Computed values

lanthanum antimonide LaSb2 in P4/nmm, tetragonal by N12 → density of states within about 0.2 eV of the Fermi level 0.744 states/eV per atom
Fe-Pt-Ni compound Fe3PtNi2 in P4/mmm, tetragonal, (110) surface plane, thickness t = 7.3 Å by DFT-r2SCAN → density of states within about 0.2 eV of the Fermi level 0.823 states/eV per atom, largest spin moment on one atom 3.319 μB
Y-Ni-Al compound YNiAl3 in Pnma, orthorhombic, (001) surface plane, thickness t = 15.8 Å by DFT-HSE06 → density of states within about 0.2 eV of the Fermi level 0.329 states/eV per atom
NiAgCu4Al2 in R3m, (11-20) surface, 6.2 Å film by DFT-PBEsol → density of states within about 0.2 eV of the Fermi level 0.419 states/eV per atom
Ta4Mo in I4/m by DFT-HSE06 → density of states within about 0.2 eV of the Fermi level 0.808 states/eV per atom
Ti-Pt compound Ti2Pt3 in Cmcm, orthorhombic, (001) surface plane, thickness t = 9.2 Å by DFT-r2SCAN → density of states within about 0.2 eV of the Fermi level 0.616 states/eV per atom
La-Ir-Al compound LaIrAl in Pnma, orthorhombic, (010) surface plane, thickness t = 4.2 Å by DFT-r2SCAN → density of states within about 0.2 eV of the Fermi level 0.596 states/eV per atom
gold copper germanide Au3Cu2Ge in P4/mmm, tetragonal, (110) surface plane, thickness t = 4.4 Å by DFT-HSE06 (remark: doubtful) → density of states within about 0.2 eV of the Fermi level 0.239 states/eV per atom
barium cobalt silicide BaCo2Si2 in I4/mmm, tetragonal, (101) surface plane, thickness t = 11.1 Å by DFT-HSE06 → density of states within about 0.2 eV of the Fermi level 0.238 states/eV per atom
Au-Cu compound AuCu2 in I4/mmm, tetragonal by WC → density of states within about 0.2 eV of the Fermi level 0.302 states/eV per atom, mean Fermi velocity 10.23 10⁵ m/s
Hf-Zr-Sn compound HfZrSn in Pnma, orthorhombic, (010) surface plane, thickness t = 9.6 Å by DFT-r2SCAN → density of states within about 0.2 eV of the Fermi level 1.130 states/eV per atom
Ag2SbTe2Se(010) slab in Cmc2_1, orthorhombic, thickness t = 10.8 Å by DFT-r2SCAN → density of states within about 0.2 eV of the Fermi level 0.235 states/eV per atom